Formula, System, Functional, Remark, Result
SiO2 glass with six Si atoms per OH group (represented by Si36O75H6), "reaction Si-OH + NH3 → Si-NH2 + H2O of one molecule with one Si-OH bond, at one 1.62 Å bond picked for a low product, with the attacked Si bonded to 4 O, and the leaving O to 1 H and 1 Si at an angle of 114° to the bond, before the molecule comes", r2SCAN+rVV10, the glass is a bond-switching model, Bader charge on Si at the site of attack 3.25 e; q_Bader(leaving O) -1.46 e
"In-Ga-Zn oxide (amorphous, 2:1:1 metal atomic ratio)", "O atom (bonded to 2 In and 2 Zn at 1.89 to 2.29 Å), defect-free quenched configuration #5", r2SCAN, such values missed their lab check; a learned potential made the glass, ¹⁷O quadrupole coupling C_Q (eQV_zz/h) 2.64 MHz; EFG asymmetry parameter η 0.12
La-doped wurtzite Al0.67Sc0.33N with La on 16.7% of cation sites, "(0001)-oriented film at +3% biaxial strain, single Al24Sc16La8N48 special quasirandom structure, monodomain", r2SCAN, the same calculation in r2SCAN+rVV10 missed its lab check, "d33,f along the film normal 15.04 pm/V"
the aqueous cleavage of the Si-O bond of Si(C3H7)(OH)2-OSiH3 (a cluster model of a low-k film or a silane's monolayer) by HF, "3 further explicit waters, etchant at 1 mol/L, associative path", ωB97M-V/C-PCM//B3LYP-D4, this method missed its lab check, "Gibbs free energy of the reactant complex relative to the separated reactants at 25 °C 24.1 kJ mol⁻¹; Gibbs energy of activation for TS1 measured from the separated reactants (Si-F formation and H transfer, 25 °C) 74.1 kJ mol⁻¹; free-energy difference at 25 °C (first intermediate, an adduct, minus separated reactants) 66.5 kJ mol⁻¹; Gibbs free energy of the second intermediate (adduct) relative to the separated reactants at 25 °C 44.3 kJ mol⁻¹; ΔG(separated reactants → product complex) at 25 °C 10.8 kJ mol⁻¹"